Computed values

With r²SCAN, we obtain for Ag6La2Ca (P6/mmm) a Drude plasma energy ħΩ_p of 4.28 eV, a square root of the mean-square Fermi velocity of 4.85 ×10⁵ m/s, a ρ_0λ product of 14.0 ×10⁻¹⁶ Ω m², a minimum plasma frequency of 3.77 eV, a largest principal plasma frequency of 4.51 eV and a ρλ along the most favorable axis of 13.1 ×10⁻¹⁶ Ω m².
With r²SCAN shifted to the HSE06 gap, we obtain for Zr2ZnBaN4 (Cmcm) a calculated absorption onset relative to the band gap of 0.46 eV, a direct absorption onset at α = 10 μm⁻¹ of 2.87 eV, an optical absorption coefficient for vertical transitions at a wavelength of 589 nm of 1.4 per μm and an ideal solar cell efficiency for a 0.5 μm thick absorber with direct absorption only of 19.6 %.
With r²SCAN, we obtain for V2Rh3Pt3 (Pm) a Drude plasma energy ħΩ_p of 3.54 eV, a square root of the mean-square Fermi velocity of 2.81 ×10⁵ m/s, a ρ_0λ product of 12.1 ×10⁻¹⁶ Ω m², a minimum plasma frequency of 3.28 eV, a largest principal plasma frequency of 3.72 eV and a ρλ along the most favorable axis of 11.7 ×10⁻¹⁶ Ω m².
With r²SCAN+U shifted to the HSE06 gap, we obtain for Ni2CaF6 (P-31m) a n_o(589 nm) of 1.51 and a refractive index n in the crystallographic c direction at λ = 589 nm of 1.49.
With r²SCAN+rVV10, we obtain for W2TeSeS2 (P3m1) a formation energy of -0.57 eV atom⁻¹.
With r²SCAN, we obtain for Pd2RuLa4 (C2/m) a reflectance (λ = 450 nm) of 49 %, a reflectance (λ = 550 nm) of 51 %, a reflectance (λ = 633 nm) of 55 % and a reflectance (λ = 650 nm) of 55 %.
Calculations on gold(I) cyanide (P6mm) with r²SCAN+rVV10 yield a C–N nearest-neighbor distance of 1.16 angstrom and an Au–C nearest-neighbor distance of 1.93 angstrom.
With r²SCAN+rVV10, we obtain for Ga2CuAgTe2Se2 (C2) a main component V_zz of the EFG tensor at Ag of -1.85 ×10²¹ V/m², an EFG asymmetry parameter η at the Ag site of 0.46, a main component V_zz of the EFG tensor at Cu of 1.43 ×10²¹ V/m², an EFG asymmetry parameter η at the Cu site of 0.58, an absolute value of eQV_zz/h at the copper nucleus of 7.63 MHz and a maximum copper nuclear quadrupole resonance (NQR) frequency of 4.02 MHz.
Calculations on IrSe2F (R3m) with r²SCAN+rVV10 yield a main component V_zz of the EFG tensor at F of 23.0 ×10²¹ V/m² and an EFG asymmetry parameter η at the F site of 0.00.
Calculations on LaTiNi2Ge2 (P-3m1) with r²SCAN yield an average volume per atom of 17.3 Å³/atom.
With HSE06, we obtain for SrTlF5 (C2/c) a calculated minimum direct energy gap of 4.94 eV, a calculated electronic band gap E_g with SOC included of 4.95 eV and a calculated SOC-corrected minimum direct gap of 4.95 eV.
Calculations on Al2CuTa3C (Fd-3m) with r²SCAN yield an absolute value of eQV_zz/h at the copper nucleus of 10.3 MHz, a maximum copper nuclear quadrupole resonance (NQR) frequency of 5.14 MHz, a main component V_zz of the EFG tensor at Al of 0.04 ×10²¹ V/m², an EFG asymmetry parameter η at the Al site of 0.00, an absolute value of eQV_zz/h at the aluminum nucleus of 0.147 MHz and a maximum aluminum nuclear quadrupole resonance (NQR) frequency of 0.044 MHz.
Calculations on lithium rhodate(IV) (Fddd) with r²SCAN yield a μ_0M of 0.22 T and a P(E_F) of -100 %.
With r²SCAN, we obtain for NiY3 (Pnma) a C44 of 11.3 GPa, a C55 of 26.4 GPa and a C66 of 24.4 GPa.
Calculations on In3Ti4Y2C3 (C2/c) with r²SCAN yield an Y 4d contribution to N(E_F) in states per eV per Y atom of 0.44, a Ti 3d contribution to N(E_F) in states per eV per Ti atom of 0.69, an In 5s contribution to N(E_F) in states per eV per In atom of 0.019, an In 5p contribution to N(E_F) in states per eV per In atom of 0.15 and a C 2p contribution to N(E_F) in states per eV per C atom of 0.057.
With r²SCAN, we obtain for MoU2 (Fmmm) a magnetic moment of 0.00 μB/atom.
Calculations on Y8GeSi3Te4 (R-3m) with r²SCAN+rVV10 yield an average volume per atom of 27.3 Å³/atom.
Calculations on RhCuSr2O6 (I4/m) with r²SCAN yield a calculated E_gap of 0.00 eV.
With r²SCAN, we obtain for Sn3Ga4In2 (C2/m) a N(E_F) of 0.43 per eV per atom.
Calculations on MgGeP2 (P-4m2) with r²SCAN shifted to the HSE06 gap yield a calculated absorption onset relative to the band gap of 0.14 eV, a direct absorption onset at α = 10 μm⁻¹ of 2.71 eV, an optical absorption coefficient for vertical transitions at a wavelength of 589 nm of 5.1 per μm and an ideal solar cell efficiency for a 0.5 μm thick absorber with direct absorption only of 27.5 %.
Calculations on CaB8O11(OH)4 (P21) with r²SCAN yield a ⟨V_Bader⟩(Ca) of 12.8 Å³, a ⟨V_Bader⟩(H) of 1.6 Å³, a ⟨V_Bader⟩(B) of 1.4 Å³ and a ⟨V_Bader⟩(O) of 15.8 Å³.
With r²SCAN, we obtain for Ca3Sc2ZrAs6 (C2/m) a N(E_F) of 0.36 per eV per atom.
Calculations on LiSnPO5H (P-1) with r²SCAN shifted to the HSE06 gap yield a n_∞ of 1.75, a high-frequency dielectric constant ε_∞ of 3.06, an index of refraction n for 589 nm light of 1.79, a zero-frequency electronic birefringence Δn(0) of 0.039, a 589 nm birefringence of 0.054 and an Abbe value of 27.
With r²SCAN+U, we obtain for SnCdCuO4 (Imma) a main component V_zz of the EFG tensor at Sn of -6.17 ×10²¹ V/m² and an EFG asymmetry parameter η at the Sn site of 0.47.